The reaction Ru(EtCp)2 → Ru(EtCp)* + EtCp* (Ru(EtCp)2 = bis(ethylcyclopentadienyl)ruthenium) at a full inhibitor layer of ethanol (bound by EtOH → C2H5O* + ½ H2; 5.9 per nm²), less one molecule per cell, on bare Mo(110) slab (slab cell with a surface area of 1.54 nm²) was studied in r²SCAN+rVV10 (remark: not checked against measurements; a product has no bond to the surface, and might desorb; the reference layer relaxed to a lower form), where its reaction energy (from the separated reactants to the adsorbed products) equals 0.60 eV.
the reaction CH3CHC* → CH2CHC* + H* on Ru(0001) was studied in r²SCAN+rVV10//rev-vdW-DF2 (remark: not checked against measurements), where its reaction energy (each species adsorbed separately) equals -0.31 eV.
Within rev-vdW-DF2, Ir(CH2CHCH2)2(CH2CHCH)* dissociation into Ir(CH2CHCH2)2* and CH2CHCH* on Ir(211) (remark: this method puts whole depositions too far uphill) is found to have a reaction energy (each species adsorbed separately) of -0.72 eV.
Within ωB97M-V//r²SCAN+rVV10 with a CCSD(T) cluster correction, the reaction O-H* + Si(nPr)(OMe)3 → O-Si(nPr)(OMe)2* + MeOH (Si(nPr)(OMe)3 = trimethoxy(propyl)silane) on amorphous SiO2 with 4.1×10¹⁴ OH/cm² (slab cell with a surface area of 1.45 nm²) (remark: not checked against measurements; one patch of a glass that a learned potential made; the slab has a lower form) is found to have a reaction energy (from the separated reactants to the adsorbed products) of -1.32 eV, a reaction energy (from the separated reactants to the separated products) of -0.93 eV and a desorption energy of the gaseous product of 0.39 eV.
the reaction CH3C(CH2)CH2* + O* → CH3C(CH)CH2* + OH* on W(110) was studied in optB88-vdW//rev-vdW-DF2 (remark: not checked against measurements), where its reaction energy (each species adsorbed separately) equals 0.79 eV.
Within r²SCAN+rVV10, the etch step (*Ge)SiF3 + F2(g) → *GeF + SiF4(g) (F2 breaking the last Si-Ge back bond; once the site has reacted with 2 F2; Ge in place of two of the site's Si neighbours) on (2×1)-reconstructed Si(100) carrying one F on every dimer atom (A = 1.18 nm² per surface cell) (remark: not checked against measurements) is found to have a reaction energy (from the separated reactants to the separated products) of -6.81 eV.
Within rev-vdW-DF2//r²SCAN+rVV10, the reaction BuCCH → C6H9* + H* (by C-H scission, opening one of the surface's Si-N bonds; BuCCH = 1-hexyne) on amorphous Si3N4 with 4.3 NH2 and 4.3 NH per nm² (1.16 nm² cell) (remark: not checked against measurements; its edge-sharing tetrahedra may be unusually reactive; one patch of a glass that a learned potential made; the slab has a lower form) is found to have a reaction energy (from the separated reactants to the adsorbed products) of -0.46 eV.
Within rev-vdW-DF2, the reaction Al(N(CH3)2)3* → Al(N(CH3)2)2* + N(CH3)2* on Al-terminated θ-CuAl2(001) (remark: this method puts whole depositions too far uphill) is found to have a reaction energy (each species adsorbed separately) of 0.05 eV.
Within r²SCAN+rVV10//rev-vdW-DF2, NH2NH* → NH2N* + H* on the Mo/N-terminated β-Mo2N(001) surface (remark: not checked against measurements) is found to have a reaction energy (each species adsorbed separately) of -0.05 eV.
the reaction Rh(MeCp)(chd)* → Rh(MeCp)* + chd* on Rh(111) (chd: 1,3-cyclohexadiene) was studied in rev-vdW-DF2 (remark: this method puts whole depositions too far uphill), where its reaction energy (each species adsorbed separately) equals -2.16 eV.
The reaction Ru(EtCp)(NC4H4) → C11H12NRu* + H* (by C-H scission; Ru(EtCp)(NC4H4) = (ethylcyclopentadienyl)(pyrrolyl)ruthenium) on Mo native oxide, modeled as a-MoO3 with 4.1 OH/nm² (slab cell with a surface area of 1.46 nm²) was studied in HSE06-D3(BJ)//r²SCAN+rVV10 (remark: not checked against measurements; one patch of a glass that a learned potential made), where its reaction energy (from the separated reactants to the adsorbed products) equals -1.09 eV.